| compound | theory | remark | result |
|---|---|---|---|
| GaP grown in a hydrogen ambient (10^−2 bar, 1000 °C, anion share 0.55) with Zn at a doping level of 10^19.6 cm⁻³ and given a post-growth anneal at 500 °C | HSE (33% exact exchange) defect energies in mass action | - | log10 of the p-type carrier density in 1/cm³ 19.47; log₁₀(compensating charge density/cm⁻³) 18.56; dopant supersaturation -0.00886 eV |
| GaSe–GaS alloy (30% GaS) doped with Be to 10^16.55 cm⁻³ and grown at 900 °C at anion share 1 | Our DFT code (r2SCAN) | - | log10 of the p-type carrier density in 1/cm³ 15.43; log₁₀(compensating charge density/cm⁻³) 14.31; log₁₀ solid solubility (cm⁻³) 18.04; dopant supersaturation -0.410 eV |
| 4H polytype of SiC containing 10^20.7 Al dopant atoms/cm³ after 2000 °C growth in a 10^−1 bar hydrogen ambient with anion share 0.5 followed by annealing at 1200 °C | VASP (PBEsol with hybrid band edges) | hydrogen from H2 or its compound with the anion, whichever gives it the lower chemical potential | log10 of the p-type carrier density in 1/cm³ 17.79; log₁₀ solid solubility (cm⁻³) 20.01; dopant supersaturation 0.472 eV |
| GaAs containing 10^17.5 Be atoms/cm³, grown at 550 °C and anion richness 0.5 (0 = anion-poor, 1 = anion-rich) | VASP (PBEsol with hybrid band edges) | - | log10 of the p-type carrier density in 1/cm³ 17.46; thermal ionisation energy of the acceptor 0.0202 eV; log₁₀ solid solubility (cm⁻³) 19.41; dopant supersaturation -0.634 eV |
| Si with 5% Ge, doped with 10^20.41 cm⁻³ Ga, grown at 900 °C | Our DFT code (r2SCAN) | - | log10 of the p-type carrier density in 1/cm³ 20.41; thermal ionisation energy of the acceptor 0.0382 eV; log₁₀(compensating charge density/cm⁻³) 13.82 |
| Cd- and O-doped GaSe (N_Cd = 10^16 cm⁻³, N_O = 10^16 cm⁻³, T$_{growth}$ = 575 °C, anion share = 1) | Our DFT code (r2SCAN) | - | log10 of the p-type carrier density in 1/cm³ 15.93; thermal ionisation energy of the acceptor 0.124 eV; log₁₀ solid solubility (cm⁻³) 16.62; dopant supersaturation -0.172 eV |
| SnS, doped with 10^19.62 cm⁻³ Na, grown at 600 °C with anion share 1 | HSE (33% exact exchange) defect energies in mass action | - | log10 of the p-type carrier density in 1/cm³ 19.71; log₁₀(compensating charge density/cm⁻³) 15.6; dopant supersaturation -0.141 eV |
| lithium-doped CuI (10^18 cm⁻³) codoped with silver (10^19.5 cm⁻³) and grown at T = 150 °C with anion share 0 | VASP (PBEsol with hybrid band edges) | - | log10 of the p-type carrier density in 1/cm³ 17.12; thermal ionisation energy of the acceptor 0.150 eV; log₁₀(compensating charge density/cm⁻³) 16.77; log₁₀ solid solubility (cm⁻³) 21.03; dopant supersaturation -0.129 eV |
| GaSb grown in a hydrogen ambient (10^−1 bar, 700 °C, anion share 0.9) with Zn at a doping level of 10^20.1 cm⁻³ and given a post-growth anneal at 400 °C | VASP (PBEsol) | - | log10 of the p-type carrier density in 1/cm³ 20.10; thermal ionisation energy of the acceptor 0.0105 eV; log₁₀ solid solubility (cm⁻³) 20.79; dopant supersaturation -0.516 eV |
| BAs containing 10^18.6 Be atoms/cm³, grown at 900 °C and anion richness 0.4 (0 = anion-poor, 1 = anion-rich) | VASP (PBEsol with hybrid band edges) | - | log10 of the p-type carrier density in 1/cm³ 18.54; dopant supersaturation -0.295 eV |
| 4H-SiC, doped with 10^18.9 cm⁻³ Al, grown at 2000 °C with anion share 0.5 and 10^−1 bar of hydrogen, annealed at 1200 °C | Our DFT code (r2SCAN) | hydrogen from H2 or its compound with the anion, whichever gives it the lower chemical potential | log10 of the p-type carrier density in 1/cm³ 18.16; log₁₀(compensating charge density/cm⁻³) 13.83; log₁₀ solid solubility (cm⁻³) 20.39; dopant supersaturation -1.25 eV |
| Ge:Ga ([Ga] = 10^20.28 cm⁻³) grown at 840 °C | Our DFT code (r2SCAN) | - | log10 of the p-type carrier density in 1/cm³ 20.28; thermal ionisation energy of the acceptor 0.00847 eV; log₁₀ solid solubility (cm⁻³) 20.91; dopant supersaturation -0.525 eV |
| WS2, doped with 10^15.6 cm⁻³ Ta, grown at 900 °C with anion share 0 | VASP (PBEsol) | - | log10 of the p-type carrier density in 1/cm³ 15.58; dopant supersaturation -1.90 eV |
| lithium-doped CuAlS$_2$ with a dopant concentration of 10^18.8 cm⁻³, grown at 650 °C with anion and copper shares of 1 and 0.75 respectively | VASP (PBEsol) | - | log10 of the p-type carrier density in 1/cm³ 20.11; log₁₀(compensating charge density/cm⁻³) 14.94; dopant supersaturation -0.787 eV |
| 550 °C-annealed GaP with an InP content of 20% and magnesium doping of 10^17 cm⁻³ (growth conditions: 850 °C, anion share 0.5, 10^−1 bar hydrogen) | VASP (PBEsol with hybrid band edges) | - | log10 of the p-type carrier density in 1/cm³ 16.98; thermal ionisation energy of the acceptor 0.0380 eV; log₁₀(compensating charge density/cm⁻³) 13.63; dopant supersaturation -0.419 eV |
| 425 °C-annealed MoS$_2$ with a WS$_2$ content of 50% and niobium doping of 10^19.5 cm⁻³ (growth conditions: 925 °C, anion share 0.95, 10^−3.5 bar hydrogen) | VASP (PBEsol with hybrid band edges) | hydrogen from H2 or its compound with the anion, whichever gives it the lower chemical potential | log10 of the p-type carrier density in 1/cm³ 18.29; log₁₀ solid solubility (cm⁻³) 20.45; dopant supersaturation -0.584 eV |